DFT results

PBE gives a (010) slab of NiPtSi2 (~12 Å thick, indexed on the ordered crystal's axes, outermost Pt replaced by Ir) a density of states within about 0.2 eV of the Fermi energy of 0.374 states/eV per atom.
PBE predicts that the (10-11) surface of rhombohedral Bi [R-3m] (7.6 Å film) (remark: doubtful) has a density of states within about 0.2 eV of the Fermi energy of 0.184 states/eV per atom.
PBEsol gives the (001) surface of Zr2TiC3 [Immm] (4.9 Å film) a density of states within about 0.2 eV of the Fermi energy of 0.452 states/eV per atom.
PBE gives the (110) facet of NbRu2Ti [P4/mmm] (d_slab = 8.6 Å) (remark: doubtful) a density of states within about 0.2 eV of the Fermi energy of 0.766 states/eV per atom.
r²SCAN gives the (001) facet of FeB-type HfSi [Pnma] (d_slab = 13.0 Å) a density of states within about 0.2 eV of the Fermi energy of 0.565 states/eV per atom.
r²SCAN predicts that the (110) facet of face-centered cubic Ac (d_slab = 5.9 Å) (remark: doubtful) has a density of states within about 0.2 eV of the Fermi energy of 1.975 states/eV per atom.
PBE gives the (010) facet of Ni2Pd3PtSi3 [Amm2] (d_slab = 15.9 Å) a density of states within about 0.2 eV of the Fermi energy of 0.288 states/eV per atom.
AM05 gives the (100) facet of La3Sc [Imm2] (d_slab = 5.4 Å) a density of states within about 0.2 eV of the Fermi energy of 1.750 states/eV per atom.
PBEsol predicts that a (001) slab of Si2Ti (t ≈ 8 Å, outermost Ti atoms replaced with V) has a density of states within about 0.2 eV of the Fermi energy of 0.690 states/eV per atom.
r²SCAN predicts that the (110) facet of Hg2K [Imma] (d_slab = 10.8 Å) (remark: doubtful) has a density of states within about 0.2 eV of the Fermi energy of 0.475 states/eV per atom.
optB86b-vdW predicts that the (100) facet of CoGePtSi [Pmn2_1] (d_slab = 5.2 Å) has a density of states within about 0.2 eV of the Fermi energy of 0.624 states/eV per atom.
PBEsol predicts that the (110) surface of bcc Fe [Im-3m] (11.9 Å film) has a density of states within about 0.2 eV of the Fermi energy of 1.058 states/eV per atom, a spin polarisation near the Fermi level of 24.05 % and a largest on-site spin moment of 2.445 μ_B.
LDA predicts that the (100) facet of Ir2NiSi6 [Immm] (d_slab = 7.8 Å) has a density of states within about 0.2 eV of the Fermi energy of 0.380 states/eV per atom.
PBEsol gives the (110) facet of SnTe4W [Imma] (d_slab = 11.1 Å) (remark: doubtful: the cells may differ in a second way, such as a distortion that only some of them made, so their differences needn't come from the stated change) a density of states within about 0.2 eV of the Fermi energy of 0.340 states/eV per atom.
PBEsol gives AuCuHf2Zr2 [C2/m] a density of states within about 0.2 eV of the Fermi energy of 0.555 states/eV per atom.
LDA gives the (110) facet of δ-NTi (d_slab = 7.4 Å) a density of states within about 0.2 eV of the Fermi energy of 0.510 states/eV per atom.